With DFT (PBEsol), we obtain for NaLi₂Sb (space group Fm3̄m, No. 225) a volume of 19 Å³/atom.
Calculations on a (010) slab of Mn₂HfWO₈ (space group Cmmm, No. 65) (thickness t = 3.5 Å) with DFT (PBEsol) (remark: not the ground state) yield an electron affinity of 5.8 eV.
Calculations on a neutral tellurium vacancy (next to 2 Hf and 1 Zr) in a sheet of ordered Hf₀.₅Zr₀.₅STe (36-atom supercell, referenced to the pure elements) with r2SCAN meta-GGA yield a formation energy of 2.5 eV.
With r2SCAN meta-GGA, we obtain for N substituting for O (site 2 of 5) in SiO2 (space group Cmc21) (1 in 16) a net spin moment of the cell of 1 μB and a largest spin moment on one atom of 0.609 μB.
Calculations on a silicon substitutional on titanium in rhombohedral BaTiO₃ (space group R3m, No. 160) (Si doping level: 11.1%) with DD-RSH-CAM yield a theoretical widest gap near the Fermi level of 5.276 eV and a theoretical gap between filled and empty levels of 5.276 eV. In experiments on undoped BaTiO3 (tetragonal, P4mm), the band gap is 3.2 eV.
With r2SCAN meta-GGA, we obtain for the (100) surface of Ag3PTe4 (space group Pmn21) (13.0 Å film) a surface energy of 0.3 J/m2.
With DFT-LDA, we obtain for a (100) slab of SrPdZnGe₂ (space group I4̄m2, No. 119) (thickness t = 4.3 Å) a density of states within about 0.2 eV of the Fermi level of 0.544 states/eV per atom.
With HSE06 hybrid DFT, we obtain for a bismuth substitutional on cadmium in CdB₂GeO₆ (space group R3̄, No. 148) (1 of 4 replaced) (remark: doubtful: it includes the strain energy of another functional's geometry) a substitution energy of 3.5 eV.
With HSE06+D3(BJ), we obtain for a 2D form of ZrBrCl (space group R3m, No. 160) (2-layer stack) a theoretical band gap of 1.1 eV.
Calculations on LaPdSi (space group P6₃/mmc, No. 194) with r2SCAN meta-GGA yield a formation energy of -1.0 eV/atom.
With optB88-vdW, we obtain for a platinum substitutional on titanium in AlB2-type TiB₂ (space group P6/mmm, No. 191) (1 of 8 replaced) a density of states within about 0.4 eV of the Fermi level of 0.207 states/eV per atom.
With LDA+U, we obtain for In substituting for Sn in BaCrSn2F8 (space group P-1) (1 in 6) a net spin moment of the cell of 11 μB and a largest spin moment on one atom of 3.680 μB.
Calculations on a tantalum substitutional on tellurium in TeO₃ (space group P6₃22, No. 182) (1 of 12 replaced) with r2SCAN meta-GGA yield a net spin moment of the cell of 1 μB and a largest spin moment on one atom of 0.091 μB.
With mBEEF, we obtain for a ruthenium substitutional on germanium in argutite (GeO₂) (1 of 8 replaced) a net spin moment of the cell of 2 μB and a largest spin moment on one atom of 1.472 μB.
Calculations on a (101) slab of Ti₄NbGa₃ (space group I4/mcm, No. 140) (thickness t = 11.2 Å) with HSE06 hybrid DFT yield a net magnetic moment of 0.5 μB/atom.
With PBEsol+DMFT, we obtain for Fe₃Al (space group Fm3̄m, No. 225) a largest lasting moment of a d shell in the paramagnet of 2.301 μB and a largest instantaneous moment of a d shell of 2.601 μB.
With HSE06 hybrid DFT, we obtain for the (110) surface of YbCeSe3 (space group Cmcm) (7.6 Å film) a theoretical band gap of 0.5 eV.
Calculations on a (001) slab of UCrO₄ (space group P2₁/c, No. 14) (thickness t = 10.7 Å) with DFT (PBEsol) yield a largest spin moment on one atom of 2.268 μB.
Calculations on a neutral molybdenum-on-nickel antisite in MoPtNi₄ (space group F4̄3m, No. 216) (24-atom supercell, referenced to the pure elements) with r²SCAN+rVV10 yield a formation energy of 0.9 eV.
Calculations on ordered In₀.₆Al₀.₄P (space group I4̄m2, No. 119) with GFN1-xTB (tight binding) yield a volume of 24 Å³/atom.
With SCAN+rVV10, we obtain for a (010) slab of Ag₂TlAsS₄ (space group I222, No. 23) (thickness t = 6.8 Å) an ionization energy of 5.5 eV.
Calculations on a neutral antimony vacancy (4-fold site) in Sr₂Pd₄SnSb₃ (space group P4̄m2, No. 115) (30-atom supercell, referenced to the pure elements) with PET-OMAD-S (machine-learned potential) yield a formation energy of 1.9 eV.
With r2SCAN meta-GGA, we obtain for a neutral selenium vacancy (site 2 of 6) in a sheet of PdZrWSe₆ (simulation box of 27 atoms) a density of states within about 0.4 eV of the Fermi level of 0.202 states/eV per atom.
With PET-OMAD-S (machine-learned potential), we obtain for Pd₂Au₄InSn₇ (space group P1, No. 1) an elastic Debye temperature of 157.6 K.